DFT results

According to r2SCAN+U+rVV10, Sr$_{3}$MnBr$_{8}$ in No. 21 has an energy above hull of 84 meV/atom and a density of 3.57 g/cm³.